{"formula": "InGaZnO4", "sg": "P2/m", "case": "Al on Ga's site next to Al on Zn's site, Ga and Zn ordered in rows, charge +1", "xc": "DFT (r2SCAN)", "remark": "such values missed their lab check", "initial-state shift in O 1s core-electron binding energy (ΔCEBE) from its perfect-crystal value, for a single atom 0.8 Å from the defect center [eV]": 0.18, "initial-state O 1s ΔBE referenced to the defect-free host (1 atom, distance to defect center 2.4 Å, algebraic minimum over 2 nonequivalent sites at that distance) [eV]": 0.06, "initial-state O 1s core-level binding energy shift relative to the pristine crystal for an atom 2.4 Å from the defect center (higher value of 2 inequivalent site types at that distance) [eV]": 0.37, "initial-state O 1s ΔBE referenced to the defect-free host (1 atom, distance to defect center 2.5 Å, algebraic minimum over 2 nonequivalent sites at that distance) [eV]": 0.03, "initial-state O 1s core-level binding energy shift relative to the pristine crystal for an atom 2.5 Å from the defect center (higher value of 2 inequivalent site types at that distance) [eV]": 0.36, "initial-state shift in O 1s core-electron binding energy (ΔCEBE) from its perfect-crystal value, for a single atom 2.6 Å from the defect center [eV]": 0.48}
{"formula": "HfZrO4", "sg": "Pc", "case": "F on O's site next to a vacancy of Zr, polar orthorhombic phase, Hf and Zr in alternate (001) planes, charge -1, on the O site with 2 Hf at 2.04 to 2.13 Å and 1 Zr at 2.17 Å", "xc": "DFT (r2SCAN)", "remark": "such values missed their lab check", "initial-state O 1s ΔBE referenced to the defect-free host (1 atom, distance to defect center 3.3 Å, algebraic minimum over 2 nonequivalent sites at that distance) [eV]": -0.83, "initial-state O 1s core-level binding energy shift relative to the pristine crystal for an atom 3.3 Å from the defect center (higher value of 2 inequivalent site types at that distance) [eV]": 0.08, "initial-state shift in O 1s core-electron binding energy (ΔCEBE) from its perfect-crystal value, for a single atom 3.5 Å from the defect center [eV]": -0.24, "initial-state shift in O 1s core-electron binding energy (ΔCEBE) from its perfect-crystal value, for a single atom 3.6 Å from the defect center [eV]": -0.78, "initial-state O 1s ΔBE referenced to the defect-free host (1 atom, distance to defect center 3.7 Å, algebraic minimum over 2 nonequivalent sites at that distance) [eV]": -0.22, "initial-state O 1s core-level binding energy shift relative to the pristine crystal for an atom 3.7 Å from the defect center (higher value of 2 inequivalent site types at that distance) [eV]": -0.10}
{"formula": "monoclinic zirconium dioxide", "sg": "P2₁/c", "case": "C_{O}-Si_{Zr} associate, O site (3 × Zr, 2.05–2.16 Å), q = +2", "xc": "DFT (r2SCAN)", "remark": "such values missed their lab check", "initial-state O 1s core-level binding-energy shift relative to the perfect crystal, averaged over 2 atoms 3.1 Å from the defect center [eV]": 0.44, "initial-state O 1s ΔBE referenced to the defect-free host (1 atom, distance to defect center 3.4 Å, algebraic minimum over 2 nonequivalent sites at that distance) [eV]": 0.25, "initial-state O 1s core-level binding energy shift relative to the pristine crystal for an atom 3.4 Å from the defect center (higher value of 2 inequivalent site types at that distance) [eV]": 0.44, "initial-state shift in O 1s core-electron binding energy (ΔCEBE) from its perfect-crystal value, for a single atom 3.5 Å from the defect center [eV]": 0.63, "initial-state shift in O 1s core-electron binding energy (ΔCEBE) from its perfect-crystal value, for a single atom 4.3 Å from the defect center [eV]": 0.30, "initial-state shift in O 1s core-electron binding energy (ΔCEBE) from its perfect-crystal value, for a single atom 5.4 Å from the defect center [eV]": 0.57}
{"formula": "α-quartz silica", "case": "V_{Si} defect, q = 0", "xc": "DFT (r2SCAN)", "remark": "such values missed their lab check", "initial-state O 1s ΔBE referenced to the defect-free host (1 atom, distance to defect center 3.4 Å, algebraic minimum over 2 nonequivalent sites at that distance) [eV]": -0.16, "initial-state O 1s core-level binding energy shift relative to the pristine crystal for an atom 3.4 Å from the defect center (higher value of 2 inequivalent site types at that distance) [eV]": 0.07, "initial-state O 1s ΔBE referenced to the defect-free host (1 atom, distance to defect center 3.6 Å, algebraic minimum over 2 nonequivalent sites at that distance) [eV]": -0.31, "initial-state O 1s core-level binding energy shift relative to the pristine crystal for an atom 3.6 Å from the defect center (higher value of 2 inequivalent site types at that distance) [eV]": -0.13, "initial-state shift in O 1s core-electron binding energy (ΔCEBE) from its perfect-crystal value, for a single atom 4.0 Å from the defect center [eV]": 0.09, "initial-state shift in O 1s core-electron binding energy (ΔCEBE) from its perfect-crystal value, for a single atom 4.1 Å from the defect center [eV]": 0.03}
{"formula": "c-indium(III) oxide", "case": "Zr_{In}-Oᵢ associate, In site (6 × O, 2.13–2.23 Å), q = +1", "xc": "DFT (r2SCAN)", "remark": "such values missed their lab check", "initial-state shift in O 1s core-electron binding energy (ΔCEBE) from its perfect-crystal value, for a single atom 3.5 Å from the defect center [eV]": 0.38, "initial-state O 1s core-level binding-energy shift relative to the perfect crystal, averaged over 2 atoms 3.6 Å from the defect center [eV]": 0.27, "initial-state shift in O 1s core-electron binding energy (ΔCEBE) from its perfect-crystal value, for a single atom 4.0 Å from the defect center [eV]": 0.52, "initial-state shift in O 1s core-electron binding energy (ΔCEBE) from its perfect-crystal value, for a single atom 5.2 Å from the defect center [eV]": 0.44}
{"formula": "monoclinic gallium(III) oxide", "case": "C_{O}-N_{O} associate, O site (3 × Ga, 1.84–1.94 Å), q = -1", "xc": "DFT (r2SCAN)", "remark": "such values missed their lab check", "initial-state O 1s core-level binding energy shift relative to the pristine crystal, averaged over 2 atoms at 2.7 Å from the defect center (lower value of 2 inequivalent site types at that distance) [eV]": -0.80, "mean O 1s BE shift vs. defect-free bulk in the initial-state approximation (2 atoms 2.7 Å from the defect centre, higher-valued of 2 groups at this distance) [eV]": -0.68, "initial-state O 1s ΔBE referenced to the defect-free host (1 atom, distance to defect center 3.4 Å, algebraic minimum over 2 nonequivalent sites at that distance) [eV]": -0.56, "mean O 1s BE shift vs. defect-free bulk in the initial-state approximation (2 atoms 3.4 Å from the defect centre, higher-valued of 2 groups at this distance) [eV]": -0.41, "initial-state O 1s core-level binding-energy shift relative to the perfect crystal, averaged over 2 atoms 3.7 Å from the defect center [eV]": -0.29}
{"formula": "hexagonal La2O3", "sg": "P-3m1", "case": "interstitial H next to interstitial H, charge +2, on the O site with 4 La at 2.37 to 2.45 Å", "xc": "DFT (r2SCAN)", "remark": "such values missed their lab check", "initial-state shift in O 1s core-electron binding energy (ΔCEBE) from its perfect-crystal value, for a single atom 3.8 Å from the defect center [eV]": 0.34, "initial-state shift in O 1s core-electron binding energy (ΔCEBE) from its perfect-crystal value, for a single atom 4.1 Å from the defect center [eV]": 0.22}
{"formula": "monoclinic HfO2", "sg": "P21/c", "case": "S on O's site next to a vacancy of O, charge 0, on the O site with 3 Hf at 2.04 to 2.14 Å", "xc": "DFT (r2SCAN)", "remark": "such values missed their lab check", "initial-state O 1s ΔBE referenced to the defect-free host (1 atom, distance to defect center 2.5 Å, algebraic minimum over 2 nonequivalent sites at that distance) [eV]": 0.02, "initial-state O 1s core-level binding energy shift relative to the pristine crystal for an atom 2.5 Å from the defect center (higher value of 2 inequivalent site types at that distance) [eV]": 0.22, "initial-state shift in O 1s core-electron binding energy (ΔCEBE) from its perfect-crystal value, for a single atom 2.7 Å from the defect center [eV]": 0.08, "initial-state shift in O 1s core-electron binding energy (ΔCEBE) from its perfect-crystal value, for a single atom 3.3 Å from the defect center [eV]": -0.01, "initial-state shift in O 1s core-electron binding energy (ΔCEBE) from its perfect-crystal value, for a single atom 3.4 Å from the defect center [eV]": -0.16, "initial-state O 1s core-level binding energy shift relative to the pristine crystal, averaged over 2 atoms at 3.5 Å from the defect center (lower value of 2 inequivalent site types at that distance) [eV]": 0.03}